compound  symmetry  case  method  remark  result  observed
Sn2GeMgSe4  Pm, no. 6  -  r2SCAN+rVV10  -  density 5.407 g/cc; mean nearest-neighbour distance 2.645 Å; lattice parameter a 4.292 Å; unit cell dimension b 4.022 Å; length of lattice vector c 11.68 Å; angle β between the conventional lattice vectors a and c 97.91 deg  -
Hg3WN4  I-42m  -1% uniaxial strain along [001]  r2SCAN meta-GGA  -  mean atomic volume 16.1 A^3/atom  -
chalcopyrite cadmium silicon diarsenide  -  -2% uniaxial strain along [001]  HSE06 hybrid DFT  -  calculated bandgap 1.47 eV  unstrained CdSiAs2 (I-42d): band gap 1.6 eV
Cd3Be3Se2Te4  Cm, no. 8  -  r2SCAN meta-GGA  -  m_h* (harmonic average over directions) 0.383 m₀  -
SrTiV2O8  P-3m1  -  PET-OMat-S (machine-learned potential)  -  mean atomic volume 15.3 A^3/atom  -
La3Pt3InGaSn  Pm, no. 6  -4.5% biaxial strain in the (100) plane, other dimensions held  GGA-PBEsol  -  DOS near E_F (about ±0.2 eV) 0.535 states/eV per atom; E_strain 78.45 meV atom⁻¹; mean in-plane stress σ_∥ (positive = tensile) -14.05 GPa  -
tantalum digermanide (TaGe2)  P4/nmm, no. 129  -  PET-OMat-S (machine-learned potential)  -  Voigt–Reuss–Hill shear modulus 69.92 GPa; Young's modulus (Voigt–Reuss–Hill average) 180.0 GPa; ΔE relative to P6222 81.96 meV atom⁻¹; Hill-averaged Poisson ratio 0.287; polycrystalline longitudinal sound velocity 4.733 km s⁻¹; polycrystalline transverse sound velocity 2.587 km s⁻¹  -
CFN  Imm2, no. 44  -  r2SCAN+D3(BJ)  doubtful  m_h* (harmonic average over directions) 4.133 m₀  -
Pt2CoRu5Al8  I4/mmm, no. 139  +2% biaxial strain in the (100) plane, other dimensions held  r2SCAN meta-GGA  -  mean nearest-neighbour distance 2.566 Å; min. Al–1NN distance 2.527 Å; longest Al bond length in the first coordination shell 3.315 Å  -
SnCl2F  I4/mmm  at 2 GPa  HSE06 hybrid DFT  -  lattice parameter a 7.302 Å; length of lattice vector c 8.546 Å; density 3.041 g/cc; mean nearest-neighbour distance 2.239 Å; min. Cl–1NN distance 2.405 Å; longest Cl bond length in the first coordination shell 2.405 Å  -
GdCoPb5  P4/mmm  -  PET-OMat-S (machine-learned potential)  without LO-TO splitting  highest Γ-point phonon frequency 116 cm⁻¹  -
Zn4S2SeTe  P3m1, no. 156  -1% uniaxial strain along [0001]  GGA-PBEsol  -  mean atomic volume 21.9 A^3/atom  -
Mg2Al2MnS6  C2/m, no. 12  -  TASK  -  magnetization M 0.45 μB per atom  -
Ta2W3  I4/mmm, no. 139  -  EAM (force field)  -  elastic modulus C44 127.1 GPa; Hill-averaged Poisson ratio 0.305; polycrystalline longitudinal sound velocity 4.708 km s⁻¹; polycrystalline transverse sound velocity 2.493 km s⁻¹; elastic-constant Debye temperature T_D 325.3 K  Ta0.40W0.60 (alloy, A2 (bcc), Im-3m): Debye temperature 317 K (calorimetric, low-temperature limit)
SnCl3Br  Pmn21, no. 31  at 0.5 GPa  DD-r2SCANH  -  calculated bandgap 6.15 eV  -
Y4BSeS2  Imma, no. 74  Imma order with 46% unlike pairs  GGA-PBEsol  -  DOS near E_F (about ±0.4 eV) 0.315 states/eV per atom; energy relative to the Cmmm ordering 42.92 meV atom⁻¹  -